Relaxed structures from a DFT study of these cases:
- the reaction Al(CH3COO)* + F* + CH3COOH(g) → Al(CH3COO)2* + HF(g) at the added Al atom (originally bonded to 5 F) on α-AlF3(01-12) with one added AlF3 unit
- the reaction Al(CH3COO)2* + F* → AlF(CH3COO)2(g) at the added Al atom (originally bonded to 5 F) on α-AlF3(01-12) with one added AlF3 unit
- the reaction Al* + 3 F* → AlF3(g) at the added Al atom (originally bonded to 5 F) on α-AlF3(01-12) with one added AlF3 unit
- the reaction Al* + 3 F* + 2 CH3COOH(g) → AlF(CH3COO)2(g) + 2 HF(g) at the added Al atom (originally bonded to 5 F) on α-AlF3(01-12) with one added AlF3 unit
- the etch reaction AlF3(s) + 2 CH3COOH(g) → AlF(CH3COO)2(g) + 2 HF(g) of bulk AlF3 (R-3c)
- the added Al atom (originally bonded to 5 F) carrying 1 CH3COO (the surface has 1 F fewer) on α-AlF3(01-12) with one added AlF3 unit
- the added Al atom (originally bonded to 5 F) carrying 2 CH3COO (the surface has 2 F fewer) on α-AlF3(01-12) with one added AlF3 unit

They can include metastable forms and reference structures, such as a clean host or a free molecule. Learned potentials proposed many of the starting structures, and made any amorphous part.

A slab (Al49C4F145H6O4), relaxed in r2SCAN+rVV10 with the first 56 atoms held:
208
Lattice="13.872 0 0 0.5614 13.8607 0 0 0 32.5" pbc="T T F"
F 6.68 0.451 6
F 13.616 0.451 6.001
F 3.353 3.916 6
F 10.285 3.914 6.001
F 6.958 7.379 6.001
F 13.898 7.383 6
F 3.633 10.847 6
F 10.57 10.849 6.001
F 1.965 0.369 7.363
F 8.901 0.369 7.363
F 3.991 1.794 7.396
F 10.927 1.794 7.397
F 5.574 3.834 7.363
F 12.509 3.834 7.362
F 0.663 5.26 7.395
F 7.6 5.259 7.396
F 2.246 7.3 7.363
F 9.181 7.299 7.362
F 4.272 8.725 7.396
F 11.207 8.725 7.395
F 5.854 10.765 7.363
F 12.791 10.765 7.363
F 0.944 12.19 7.396
F 7.88 12.19 7.396
Al 0.153 0.141 7.579
Al 7.089 0.141 7.579
Al 3.762 3.606 7.579
Al 10.697 3.606 7.58
Al 0.434 7.072 7.579
Al 7.37 7.071 7.579
Al 4.042 10.536 7.579
Al 10.978 10.537 7.579
Al 3.605 0.18 7.966
Al 10.541 0.18 7.967
Al 0.277 3.646 7.966
Al 7.214 3.645 7.967
Al 3.886 7.111 7.966
Al 10.822 7.111 7.965
Al 0.559 10.576 7.966
Al 7.494 10.576 7.966
F 6.93 1.913 8.076
F 13.866 1.913 8.076
F 2.002 3.298 8.083
F 8.938 3.297 8.086
F 3.603 5.378 8.076
F 10.539 5.378 8.075
F 5.611 6.763 8.085
F 12.546 6.763 8.082
F 7.211 8.843 8.075
F 14.147 8.843 8.077
F 2.283 10.227 8.084
F 9.219 10.228 8.083
F 3.883 12.308 8.076
F 10.819 12.308 8.077
F 5.891 13.693 8.084
F 12.827 13.693 8.084
F 11.075 3.344 9.421
F 0.812 6.799 9.414
F 7.748 6.808 9.426
F 4.421 10.254 9.418
F 11.353 10.271 9.423
F 8.039 13.732 9.417
F 4.125 3.356 9.454
F 1.071 13.754 9.459
F 3.289 0.615 9.602
F 10.248 0.61 9.619
F 6.913 4.072 9.617
F 13.847 4.067 9.612
F 3.572 7.521 9.619
F 10.5 7.538 9.613
F 7.178 10.999 9.615
F 14.115 10.996 9.615
F 5.471 0.597 10.847
F 4.567 12.393 10.832
F 0.671 2.012 10.929
F 7.624 2.017 10.877
F 2.135 4.058 10.938
F 9.074 4.08 10.884
F 4.273 5.475 10.929
F 11.209 5.491 10.884
F 5.735 7.527 10.877
F 12.664 7.534 10.865
F 0.942 8.94 10.863
F 7.879 8.949 10.889
F 2.409 10.983 10.876
F 9.342 10.996 10.88
F 11.493 12.415 10.884
F 12.401 0.603 10.954
Al 7.215 0.281 11.131
Al 10.817 3.747 11.137
Al 0.547 7.207 11.122
Al 7.483 7.207 11.143
Al 4.159 10.667 11.131
Al 11.096 10.679 11.138
Al 0.285 0.268 11.222
Al 3.892 3.729 11.21
Al 3.755 0.262 11.308
Al 0.411 3.745 11.334
Al 10.953 7.219 11.347
Al 0.694 10.667 11.349
Al 7.627 10.681 11.349
Al 10.681 0.286 11.357
Al 7.362 3.745 11.354
Al 4.02 7.206 11.356
F 3.506 2.01 11.619
F 10.419 2.054 11.617
F 5.624 3.398 11.611
F 12.527 3.426 11.595
F 7.104 5.51 11.62
F 14.024 5.515 11.592
F 2.261 6.892 11.615
F 9.202 6.894 11.618
F 3.773 8.973 11.612
F 10.703 8.98 11.614
F 12.808 10.344 11.61
F 5.875 10.353 11.615
F 7.38 12.444 11.612
F 14.318 12.415 11.628
F 2.582 13.777 11.594
F 9.486 13.815 11.603
F 6.915 0.748 12.878
F 10.554 4.224 12.886
F 7.175 7.679 12.883
F 14.087 7.665 12.858
F 3.852 11.138 12.876
F 10.78 11.142 12.877
F 0.052 0.681 12.968
F 3.647 4.153 12.953
F 4.784 13.755 12.994
F 11.006 0.006 13.079
F 0.719 3.528 13.06
F 7.793 3.475 13.065
F 4.425 6.976 13.074
F 11.334 6.959 13.076
F 1.086 10.335 13.059
F 8.008 10.415 13.075
F 4.341 2.071 14.214
F 2.207 0.669 14.251
F 1.252 12.467 14.311
F 11.205 2.163 14.399
F 5.789 4.142 14.358
F 7.894 5.633 14.409
F 2.381 7.582 14.371
F 11.472 9.086 14.436
F 12.935 11.03 14.395
F 5.991 11.055 14.429
F 8.142 12.555 14.411
Al 7.312 0.434 14.531
F 9.055 0.643 14.512
Al 10.907 3.89 14.54
F 0.927 5.615 14.464
Al 0.645 7.365 14.495
Al 7.573 7.358 14.534
F 9.321 7.603 14.46
F 4.536 9.086 14.472
Al 4.25 10.829 14.529
Al 11.193 10.827 14.524
F 12.658 4.142 14.629
Al 0.47 0.345 14.716
Al 3.909 0.403 14.731
Al 4.076 3.813 14.681
Al 10.851 0.4 14.911
Al 0.571 3.836 14.856
Al 7.492 3.884 14.905
Al 4.139 7.31 14.902
Al 11.084 7.344 14.915
Al 0.831 10.805 14.886
Al 7.762 10.807 14.908
F 12.598 0.053 15.015
F 2.319 3.464 14.961
F 5.674 0.099 15.111
F 0.194 2.111 15.073
F 7.166 2.079 15.128
F 9.293 3.554 15.112
F 3.809 5.539 15.077
F 10.754 5.549 15.123
F 5.949 7.03 15.124
F 12.895 7.025 15.091
F 0.524 8.991 15.133
F 7.437 9.01 15.132
F 2.639 10.503 15.127
F 9.56 10.497 15.094
F 4.134 12.506 15.135
F 11.063 12.457 15.161
O 0.964 0.083 16.419
F 3.609 0.962 16.382
F 4.304 3.318 16.381
F 10.65 0.838 16.514
F 7.241 4.311 16.491
F 3.77 7.685 16.491
F 10.854 7.732 16.519
F 0.507 11.17 16.483
F 7.476 11.228 16.493
O 0.483 4.304 16.606
Al 3.217 2.361 17.522
C 1.328 4.632 17.506
C 0.869 0.597 17.571
O 2.347 3.959 17.783
H 1.859 6.627 17.857
O 1.649 1.507 17.97
H 12.708 0.457 18.071
H 13.984 6.299 18.088
C 1.117 5.913 18.237
H 14.198 12.876 18.415
C 13.666 0.104 18.47
F 4.202 2.095 18.806
H 1.335 5.785 19.296
H 13.797 0.459 19.487

A slab (Al49C4F145H6O4), relaxed in r2SCAN+rVV10 with the first 56 atoms held:
208
Lattice="13.872 0 0 0.5614 13.8607 0 0 0 32.5" pbc="T T F"
F 6.68 0.451 6
F 13.616 0.451 6.001
F 3.353 3.916 6
F 10.285 3.914 6.001
F 6.958 7.379 6.001
F 13.898 7.383 6
F 3.633 10.847 6
F 10.57 10.849 6.001
F 1.965 0.369 7.363
F 8.901 0.369 7.363
F 3.991 1.794 7.396
F 10.927 1.794 7.397
F 5.574 3.834 7.363
F 12.509 3.834 7.362
F 0.663 5.26 7.395
F 7.6 5.259 7.396
F 2.246 7.3 7.363
F 9.181 7.299 7.362
F 4.272 8.725 7.396
F 11.207 8.725 7.395
F 5.854 10.765 7.363
F 12.791 10.765 7.363
F 0.944 12.19 7.396
F 7.88 12.19 7.396
Al 0.153 0.141 7.579
Al 7.089 0.141 7.579
Al 3.762 3.606 7.579
Al 10.697 3.606 7.58
Al 0.434 7.072 7.579
Al 7.37 7.071 7.579
Al 4.042 10.536 7.579
Al 10.978 10.537 7.579
Al 3.605 0.18 7.966
Al 10.541 0.18 7.967
Al 0.277 3.646 7.966
Al 7.214 3.645 7.967
Al 3.886 7.111 7.966
Al 10.822 7.111 7.965
Al 0.559 10.576 7.966
Al 7.494 10.576 7.966
F 6.93 1.913 8.076
F 13.866 1.913 8.076
F 2.002 3.298 8.083
F 8.938 3.297 8.086
F 3.603 5.378 8.076
F 10.539 5.378 8.075
F 5.611 6.763 8.085
F 12.546 6.763 8.082
F 7.211 8.843 8.075
F 14.147 8.843 8.077
F 2.283 10.227 8.084
F 9.219 10.228 8.083
F 3.883 12.308 8.076
F 10.819 12.308 8.077
F 5.891 13.693 8.084
F 12.827 13.693 8.084
F 11.083 3.342 9.418
F 0.809 6.806 9.419
F 7.751 6.807 9.423
F 4.421 10.254 9.415
F 11.351 10.274 9.426
F 8.041 13.73 9.418
F 4.125 3.357 9.46
F 1.072 13.755 9.456
F 3.283 0.615 9.6
F 10.244 0.606 9.621
F 6.903 4.073 9.614
F 13.843 4.063 9.613
F 3.57 7.515 9.619
F 10.506 7.541 9.613
F 7.179 11.002 9.615
F 14.113 10.99 9.616
F 5.467 0.594 10.84
F 4.564 12.393 10.83
F 12.398 0.605 10.939
F 0.668 2.013 10.943
F 7.619 2.015 10.872
F 2.137 4.061 10.921
F 9.07 4.075 10.857
F 11.212 5.495 10.877
F 5.735 7.525 10.869
F 12.667 7.543 10.882
F 0.942 8.941 10.884
F 7.88 8.951 10.884
F 2.407 10.983 10.874
F 9.341 11 10.882
F 11.491 12.418 10.893
F 4.273 5.471 10.95
Al 7.213 0.282 11.131
Al 10.816 3.751 11.128
Al 0.549 7.208 11.133
Al 7.484 7.208 11.137
Al 4.157 10.666 11.126
Al 11.095 10.681 11.142
Al 0.28 0.267 11.215
Al 3.887 3.726 11.223
Al 3.752 0.261 11.302
Al 7.359 3.746 11.346
Al 0.416 3.752 11.334
Al 10.954 7.222 11.35
Al 7.627 10.682 11.349
Al 10.682 0.29 11.362
Al 4.021 7.206 11.354
Al 0.692 10.669 11.354
F 3.504 2.004 11.621
F 10.423 2.058 11.615
F 5.622 3.397 11.614
F 12.529 3.436 11.608
F 7.107 5.51 11.616
F 14.022 5.519 11.59
F 2.263 6.891 11.618
F 9.203 6.895 11.615
F 3.771 8.973 11.603
F 10.699 8.983 11.617
F 12.806 10.345 11.614
F 5.875 10.353 11.612
F 7.38 12.446 11.613
F 14.313 12.415 11.621
F 2.576 13.777 11.593
F 9.485 13.823 11.614
F 6.896 0.752 12.876
F 10.51 4.237 12.861
F 14.102 7.643 12.883
F 7.174 7.687 12.872
F 3.849 11.131 12.869
F 10.777 11.144 12.883
F 13.891 0.658 12.96
F 3.619 4.115 12.975
F 4.786 13.764 12.99
F 11.03 0.019 13.088
F 7.797 3.467 13.052
F 0.787 3.573 13.053
F 4.425 6.994 13.069
F 11.333 6.963 13.08
F 1.082 10.36 13.069
F 8.007 10.42 13.076
F 2.189 0.675 14.216
F 4.302 2.069 14.282
F 5.785 4.139 14.317
F 11.214 2.175 14.4
F 7.9 5.634 14.387
F 2.379 7.606 14.403
F 9.322 7.603 14.444
F 5.986 11.05 14.427
F 12.931 11.045 14.394
F 1.255 12.493 14.361
F 8.121 12.562 14.42
Al 7.301 0.443 14.528
F 9.046 0.645 14.478
Al 10.9 3.901 14.502
F 12.65 4.175 14.459
Al 0.643 7.38 14.534
Al 7.577 7.36 14.519
F 4.542 9.082 14.466
F 11.464 9.096 14.458
Al 4.245 10.816 14.521
Al 11.191 10.84 14.532
F 0.925 5.63 14.584
Al 0.455 0.37 14.704
Al 3.889 0.387 14.721
Al 4.061 3.818 14.724
Al 0.55 3.856 14.84
Al 10.847 0.415 14.92
Al 7.482 3.891 14.88
Al 4.146 7.315 14.898
Al 11.079 7.348 14.92
Al 0.826 10.816 14.901
Al 7.755 10.809 14.91
F 0.166 2.126 14.98
F 3.791 5.564 15.03
F 5.655 0.116 15.126
F 12.608 0.072 15.083
F 7.163 2.086 15.134
F 2.289 3.506 15.073
F 9.288 3.56 15.089
F 10.762 5.543 15.129
F 5.961 7.019 15.108
F 12.881 7.045 15.104
F 0.507 9.01 15.146
F 7.441 9.008 15.129
F 2.634 10.492 15.12
F 9.555 10.515 15.099
F 4.12 12.49 15.101
F 11.062 12.474 15.162
F 1.067 0.28 16.385
F 3.475 0.82 16.386
O 4.469 3.485 16.44
F 10.583 0.883 16.501
F 7.268 4.331 16.479
F 3.852 7.668 16.506
F 10.812 7.713 16.525
F 0.504 11.207 16.484
F 7.465 11.222 16.497
O 0.182 4.197 16.598
Al 2.119 1.274 17.535
C 4.08 3.466 17.642
C 13.985 3.471 17.642
O 0.667 2.351 17.742
O 3.148 2.721 18.053
H 4.467 5.403 18.344
H 5.838 4.324 18.426
C 4.763 4.38 18.596
H 12.665 4.892 18.552
F 2.264 0.241 18.801
C 13.192 3.975 18.797
H 12.498 3.196 19.115
H 13.872 4.149 19.634
H 4.497 4.159 19.625

A slab (Al49C4F145H6O4), relaxed in r2SCAN+rVV10 with the first 56 atoms held:
208
Lattice="13.872 0 0 0.5614 13.8607 0 0 0 32.5" pbc="T T F"
F 6.68 0.451 6
F 13.616 0.451 6.001
F 3.353 3.916 6
F 10.285 3.914 6.001
F 6.958 7.379 6.001
F 13.898 7.383 6
F 3.633 10.847 6
F 10.57 10.849 6.001
F 1.965 0.369 7.363
F 8.901 0.369 7.363
F 3.991 1.794 7.396
F 10.927 1.794 7.397
F 5.574 3.834 7.363
F 12.509 3.834 7.362
F 0.663 5.26 7.395
F 7.6 5.259 7.396
F 2.246 7.3 7.363
F 9.181 7.299 7.362
F 4.272 8.725 7.396
F 11.207 8.725 7.395
F 5.854 10.765 7.363
F 12.791 10.765 7.363
F 0.944 12.19 7.396
F 7.88 12.19 7.396
Al 0.153 0.141 7.579
Al 7.089 0.141 7.579
Al 3.762 3.606 7.579
Al 10.697 3.606 7.58
Al 0.434 7.072 7.579
Al 7.37 7.071 7.579
Al 4.042 10.536 7.579
Al 10.978 10.537 7.579
Al 3.605 0.18 7.966
Al 10.541 0.18 7.967
Al 0.277 3.646 7.966
Al 7.214 3.645 7.967
Al 3.886 7.111 7.966
Al 10.822 7.111 7.965
Al 0.559 10.576 7.966
Al 7.494 10.576 7.966
F 6.93 1.913 8.076
F 13.866 1.913 8.076
F 2.002 3.298 8.083
F 8.938 3.297 8.086
F 3.603 5.378 8.076
F 10.539 5.378 8.075
F 5.611 6.763 8.085
F 12.546 6.763 8.082
F 7.211 8.843 8.075
F 14.147 8.843 8.077
F 2.283 10.227 8.084
F 9.219 10.228 8.083
F 3.883 12.308 8.076
F 10.819 12.308 8.077
F 5.891 13.693 8.084
F 12.827 13.693 8.084
F 11.08 3.344 9.422
F 0.809 6.8 9.418
F 7.752 6.806 9.422
F 4.421 10.258 9.416
F 11.352 10.27 9.423
F 8.037 13.731 9.417
F 4.124 3.357 9.457
F 1.071 13.755 9.459
F 3.295 0.603 9.611
F 10.246 0.613 9.617
F 6.913 4.075 9.616
F 13.843 4.066 9.61
F 3.566 7.519 9.616
F 10.504 7.54 9.612
F 7.177 11.001 9.614
F 14.112 10.989 9.616
F 5.466 0.595 10.856
F 12.401 0.605 10.946
F 0.672 2.014 10.94
F 7.624 2.018 10.869
F 2.135 4.061 10.935
F 9.078 4.082 10.882
F 4.273 5.472 10.934
F 11.214 5.492 10.879
F 5.734 7.525 10.863
F 12.667 7.537 10.877
F 0.936 8.935 10.882
F 7.88 8.95 10.882
F 2.403 10.98 10.873
F 9.341 10.998 10.876
F 4.567 12.395 10.85
F 11.491 12.417 10.88
Al 7.211 0.282 11.129
Al 10.821 3.748 11.135
Al 0.548 7.204 11.13
Al 7.482 7.208 11.135
Al 4.157 10.668 11.128
Al 11.093 10.68 11.137
Al 0.283 0.266 11.221
Al 3.893 3.727 11.216
Al 3.754 0.262 11.338
Al 0.414 3.747 11.325
Al 4.021 7.206 11.348
Al 10.952 7.221 11.346
Al 7.626 10.68 11.348
Al 10.68 0.288 11.353
Al 7.363 3.746 11.35
Al 0.69 10.666 11.352
F 3.501 2.014 11.623
F 10.422 2.057 11.617
F 5.626 3.398 11.612
F 12.534 3.426 11.601
F 7.106 5.51 11.617
F 14.022 5.51 11.59
F 2.262 6.887 11.613
F 9.201 6.894 11.614
F 3.77 8.973 11.602
F 10.699 8.982 11.614
F 5.875 10.35 11.613
F 12.803 10.346 11.611
F 7.383 12.444 11.613
F 14.313 12.414 11.626
F 2.574 13.78 11.604
F 9.485 13.819 11.601
F 6.906 0.757 12.866
F 10.573 4.231 12.885
F 14.096 7.615 12.885
F 7.166 7.683 12.871
F 3.84 11.136 12.865
F 10.778 11.147 12.877
F 0.038 0.681 12.968
F 3.632 4.138 12.963
F 4.755 13.79 13.035
F 11.019 0.006 13.071
F 7.811 3.475 13.056
F 0.733 3.565 13.066
F 4.427 6.984 13.061
F 11.337 6.958 13.071
F 1.066 10.324 13.062
F 8.018 10.412 13.07
F 2.178 0.648 14.313
F 4.315 2.088 14.295
F 5.802 4.165 14.306
F 1.215 12.456 14.296
F 11.219 2.171 14.379
F 7.906 5.639 14.412
F 2.369 7.571 14.376
F 9.317 7.614 14.413
F 4.54 9.085 14.433
F 11.459 9.092 14.428
F 5.996 11.044 14.399
F 12.924 11.029 14.43
F 8.155 12.556 14.405
Al 7.307 0.437 14.514
F 9.049 0.659 14.453
Al 10.907 3.891 14.541
Al 0.636 7.364 14.536
Al 7.574 7.366 14.518
Al 4.251 10.823 14.511
Al 11.181 10.834 14.527
Al 0.447 0.333 14.713
Al 4.082 3.83 14.701
F 12.669 4.14 14.69
F 0.901 5.603 14.656
Al 3.893 0.409 14.839
Al 0.583 3.813 14.838
Al 10.832 0.411 14.896
Al 7.489 3.888 14.886
Al 4.144 7.326 14.886
Al 11.066 7.354 14.903
Al 0.83 10.796 14.891
Al 7.755 10.814 14.901
F 12.58 0.062 15.031
F 2.319 3.505 15.028
F 3.806 5.569 15.043
F 5.694 0.089 15.112
F 0.204 2.099 15.059
F 7.169 2.086 15.123
F 9.295 3.552 15.104
F 10.75 5.552 15.113
F 5.956 7.03 15.108
F 12.869 7.042 15.101
F 0.514 8.99 15.148
F 7.442 9.012 15.132
F 2.634 10.483 15.103
F 9.553 10.503 15.106
F 4.137 12.465 15.137
F 11.044 12.47 15.151
O 4.568 3.497 16.425
O 1.451 13.812 16.436
F 3.613 0.826 16.457
F 10.576 0.872 16.481
F 7.276 4.312 16.489
F 3.823 7.723 16.476
F 10.79 7.735 16.501
F 0.538 11.15 16.497
F 7.445 11.237 16.485
F 0.486 4.033 16.644
C 1.149 0.363 17.58
C 4.158 3.358 17.59
O 0.989 1.585 17.923
O 2.947 3.6 17.927
Al 1.251 3.286 18.045
H 6.109 3.288 18.392
H 1.717 12.291 18.424
H 3.275 13.116 18.383
H 5.15 1.815 18.567
C 5.117 2.908 18.629
C 2.208 13.25 18.584
F 0.545 3.975 19.346
H 4.791 3.196 19.624
H 2.077 13.616 19.598

A slab (Al49C4F145H6O4), relaxed in r2SCAN+rVV10 with the first 56 atoms held:
208
Lattice="13.872 0 0 0.5614 13.8607 0 0 0 32.5" pbc="T T F"
F 6.68 0.451 6
F 13.616 0.451 6.001
F 3.353 3.916 6
F 10.285 3.914 6.001
F 6.958 7.379 6.001
F 13.898 7.383 6
F 3.633 10.847 6
F 10.57 10.849 6.001
F 1.965 0.369 7.363
F 8.901 0.369 7.363
F 3.991 1.794 7.396
F 10.927 1.794 7.397
F 5.574 3.834 7.363
F 12.509 3.834 7.362
F 0.663 5.26 7.395
F 7.6 5.259 7.396
F 2.246 7.3 7.363
F 9.181 7.299 7.362
F 4.272 8.725 7.396
F 11.207 8.725 7.395
F 5.854 10.765 7.363
F 12.791 10.765 7.363
F 0.944 12.19 7.396
F 7.88 12.19 7.396
Al 0.153 0.141 7.579
Al 7.089 0.141 7.579
Al 3.762 3.606 7.579
Al 10.697 3.606 7.58
Al 0.434 7.072 7.579
Al 7.37 7.071 7.579
Al 4.042 10.536 7.579
Al 10.978 10.537 7.579
Al 3.605 0.18 7.966
Al 10.541 0.18 7.967
Al 0.277 3.646 7.966
Al 7.214 3.645 7.967
Al 3.886 7.111 7.966
Al 10.822 7.111 7.965
Al 0.559 10.576 7.966
Al 7.494 10.576 7.966
F 6.93 1.913 8.076
F 13.866 1.913 8.076
F 2.002 3.298 8.083
F 8.938 3.297 8.086
F 3.603 5.378 8.076
F 10.539 5.378 8.075
F 5.611 6.763 8.085
F 12.546 6.763 8.082
F 7.211 8.843 8.075
F 14.147 8.843 8.077
F 2.283 10.227 8.084
F 9.219 10.228 8.083
F 3.883 12.308 8.076
F 10.819 12.308 8.077
F 5.891 13.693 8.084
F 12.827 13.693 8.084
F 4.148 3.339 9.417
F 0.816 6.796 9.415
F 7.747 6.809 9.427
F 4.424 10.266 9.422
F 11.352 10.261 9.419
F 8.027 13.733 9.417
F 11.059 3.359 9.457
F 1.073 13.748 9.458
F 3.305 0.605 9.616
F 10.239 0.615 9.607
F 6.913 4.078 9.616
F 13.831 4.066 9.61
F 3.573 7.538 9.615
F 10.507 7.519 9.619
F 7.18 11.001 9.615
F 14.113 11 9.613
F 2.134 4.064 10.845
F 5.467 0.61 10.882
F 0.678 2.005 10.905
F 7.603 2.022 10.875
F 9.07 4.072 10.933
F 4.275 5.487 10.882
F 11.21 5.478 10.937
F 5.736 7.536 10.884
F 12.67 7.523 10.869
F 0.945 8.939 10.856
F 7.882 8.951 10.885
F 2.413 10.987 10.87
F 9.343 10.995 10.883
F 4.576 12.408 10.877
F 11.49 12.402 10.851
F 12.4 0.589 10.956
Al 7.21 0.281 11.132
Al 3.878 3.742 11.129
Al 0.55 7.202 11.124
Al 7.488 7.211 11.144
Al 4.162 10.675 11.136
Al 11.098 10.669 11.134
Al 0.288 0.269 11.22
Al 10.821 3.736 11.213
Al 10.674 0.271 11.322
Al 0.42 3.736 11.328
Al 4.023 7.214 11.35
Al 0.697 10.667 11.341
Al 7.629 10.68 11.349
Al 3.754 0.279 11.353
Al 7.351 3.752 11.351
Al 10.958 7.209 11.36
F 3.496 2.045 11.614
F 10.419 2.021 11.618
F 5.593 3.428 11.602
F 12.553 3.404 11.614
F 7.093 5.518 11.616
F 14.045 5.505 11.602
F 2.269 6.891 11.613
F 9.202 6.896 11.624
F 3.775 8.976 11.618
F 10.706 8.976 11.61
F 12.811 10.344 11.606
F 5.878 10.351 11.617
F 7.376 12.443 11.614
F 14.322 12.416 11.629
F 2.581 13.788 11.609
F 9.481 13.803 11.578
F 6.957 0.748 12.882
F 3.561 4.218 12.865
F 7.182 7.685 12.885
F 14.107 7.675 12.856
F 3.849 11.14 12.876
F 10.787 11.136 12.88
F 0.062 0.701 12.965
F 0.871 3.488 13.032
F 10.564 4.156 12.961
F 1.092 10.337 13.048
F 11.524 13.764 13.037
F 4.187 0.006 13.061
F 7.705 3.476 13.067
F 4.415 6.948 13.075
F 11.35 6.982 13.083
F 8.015 10.405 13.073
F 11.176 2.063 14.235
F 2.187 0.7 14.338
F 12.715 4.155 14.331
F 1.257 12.475 14.3
F 4.296 2.167 14.402
F 5.72 4.141 14.41
F 0.966 5.62 14.384
F 7.868 5.627 14.415
F 2.4 7.583 14.408
F 4.546 9.087 14.439
F 5.999 11.045 14.429
F 12.939 11.043 14.381
F 8.158 12.545 14.385
Al 7.298 0.418 14.54
Al 3.986 3.892 14.506
Al 0.659 7.363 14.494
Al 7.589 7.359 14.533
F 9.331 7.591 14.471
F 11.485 9.082 14.464
Al 4.253 10.831 14.525
Al 11.203 10.818 14.527
F 9.059 0.614 14.631
Al 0.47 0.365 14.717
Al 10.971 3.815 14.688
Al 10.859 0.376 14.795
Al 0.553 3.872 14.808
F 12.588 0.037 14.949
Al 3.881 0.419 14.899
Al 7.489 3.873 14.898
Al 4.16 7.338 14.91
Al 11.102 7.311 14.923
Al 0.841 10.808 14.865
Al 7.767 10.806 14.903
F 9.247 3.525 15.048
F 5.682 0.074 15.098
F 0.187 2.142 15.086
F 7.144 2.067 15.119
F 2.349 3.566 15.098
F 3.839 5.534 15.127
F 10.784 5.544 15.105
F 5.958 7.039 15.113
F 12.924 7.01 15.1
F 0.524 8.998 15.117
F 7.454 9.01 15.14
F 2.637 10.483 15.116
F 9.571 10.508 15.097
F 4.123 12.476 15.133
F 11.082 12.468 15.19
F 11.434 3.329 16.357
O 0.875 0.031 16.451
F 3.663 0.863 16.492
F 10.805 0.936 16.469
F 7.185 4.281 16.485
O 0.352 4.438 16.513
F 3.841 7.72 16.502
F 10.875 7.714 16.527
F 0.5 11.183 16.462
F 7.498 11.245 16.487
C 0.254 0.073 17.546
Al 11.878 2.029 17.55
O 13.004 0.643 17.677
C 13.905 4.171 17.715
O 13.25 3.161 18.063
H 1.465 5.507 18.563
H 1.281 12.177 18.562
H 13.655 6.013 18.682
C 1.43 13.25 18.712
H 2.503 13.436 18.71
F 10.848 2.141 18.825
C 0.454 5.152 18.756
H 0.967 13.559 19.644
H 0.364 4.726 19.75
